- MgZn3SSe3 (Pm, no. 6), -2% biaxial strain in the (001) plane: MACE-MPA-0 (machine-learned potential) E_strain 3.984 meV per atom, average in-plane stress (σxx + σyy)/2 (tensile > 0) -1.366 GPa
- anti-Ruddlesden–Popper Ca4Bi2O: PBE0@PBE calculated electronic band gap 2.25 eV
- Si5C4Ge (Imm2, no. 44): DFT (r2SCAN) length of lattice vector a 3.156 Å, b 16.43 Å, lattice parameter c 4.596 Å, theoretical density 3.638 g/cm3, ⟨dNN⟩ 1.943 Å
- PdTa2S4Se2, two-dimensional (2D) nanosheet: SevenNet-l3i5 (machine-learned potential) formation energy per atom -0.78 eV atom⁻¹
- WMoTe2S2, sheet: DFT (r2SCAN) DOS near EF (about ±0.2 eV) 0.319 states/eV per atom
- HfW2CN2 (P3m1, no. 156), at 9 GPa: DFT (r2SCAN) cell volume per atom 10.5 Å3/atom
- TiWCB (R3m, no. 160), on the lattice of TiWCN: RPBE DOS near EF (about ±0.2 eV) 0.361 states/eV per atom, ⟨vF⟩ 4.631 10⁵ m/s
- Al4Te2SeS (P3m1, no. 156): SevenNet-0+D3(BJ) (machine-learned potential) B0 34 GPa
- CaTiO3 (Pm-3m, no. 221), on the lattice of CaZrO3: PBE0 calculated minimum vertical band gap 4.020 eV; vs experiment: unstrained CaTiO3 (orthorhombic perovskite, Pnma): smallest direct gap = 3.5 eV (Gamma-Gamma, approximate)
- InGa5P3As3 (P3m1), at 1.5 GPa: DFT (PBEsol) electron effective mass m* 0.04 m_e
- alpha-Ti (P63/mmc), +1% biaxial strain in the (0001) plane: DFT (r2SCAN) lowest Γ-point phonon frequency excluding acoustic modes (imaginary reported as negative) 150.4 1/cm
- MoRe3 (P6_3/mmc, no. 194): revPBE DOS near EF (about ±0.2 eV) 1.046 states/eV per atom
- Pb3Ti2SnO9 (Pm, no. 6), +2.25% biaxial strain in the (001) plane: DFT (r2SCAN) cell volume per atom 13.5 Å3/atom
- CdHgI4 (P-4m2, no. 115), -2.25% biaxial strain in the (001) plane: PBE+D3(BJ) strain along the (001) plane normal 3.045 %
- EuAl2Si2 (P-3m1, no. 164), +1.5% uniaxial strain along [0001]: DFT (LDA) calculated electronic band gap 0.00 eV
- Li2TaAsO6 (R3): DFT (PBE) B0 150 GPa
- MoW3Se6Te2, sheet, +1% uniaxial strain in its plane, at right angles to a shortest lattice vector: Stillinger-Weber (force field) E_strain 1.113 meV per atom, uniaxial membrane stress (negative in compression) 1.087 N/m
- ZnGa2Te4 (Ama2): DFT (PBE) cell volume per atom 31.6 Å3/atom
- Sb2S3, two-dimensional (2D) nanosheet, +1.5% biaxial strain in its plane: HSE06@PBE calculated minimum vertical band gap 1.860 eV
- TaMoPt2Se8 (P-6m2), -1.6% uniaxial strain along [1-100]: r2SCAN+rVV10 DOS near EF (about ±0.4 eV) 0.507 states/eV per atom, E_strain 2.107 meV per atom, σ_uniaxial (tensile > 0) -1.898 GPa
- MnCl2, two-dimensional (2D) nanosheet: DFT (PBE) lowest Γ-point phonon frequency excluding acoustic modes (imaginary reported as negative) 127.5 1/cm
- AlB3N4 (P-4m2, no. 115), +1.5% biaxial strain in the (110) plane: DFT (PBE) electron effective mass m* 0.49 m_e
- RuPtPdNi (Pmmm, no. 47), +3% shear strain between [001] and [010]: DFT (PBE) DOS near EF (about ±0.2 eV) 1.503 states/eV per atom
- 1T-TaSe2, +1% biaxial strain in the (0001) plane: rev-vdW-DF2 length of lattice vector a 3.504 Å, lattice parameter c 6.233 Å, theoretical density 8.491 g/cm3, ⟨dNN⟩ 2.611 Å, shortest Ta–X distance (X in the first shell) 2.611 Å, longest Ta bond length in the first coordination shell 2.611 Å; vs experiment: unstrained TaSe2 (1T, P-3m1): a = 3.477, c = 6.263 Å, density = 8.569 g/cm³